initially bare Ru(0001), then modified (added Br: 1.3 per nm²), recoil ejection of Br from the surface, kick along the outward normal to the Br atom, which has 3 Br-Ru bonds to the surface and is outermost, 0.76 nm² cell at 0 K, one trajectory after a recoil of 3.94 eV
functional: r²SCAN molecular dynamics
normal kinetic energy of the Br atom at 17.17 fs: 3.33 eV
normal kinetic energy of the Br atom at 37.62 fs: 2.33 eV
normal kinetic energy of the Br atom at 62.57 fs: 1.50 eV
normal kinetic energy of the Br atom at 88.28 fs: 1.00 eV
normal kinetic energy of the Br atom at 124.07 fs: 0.69 eV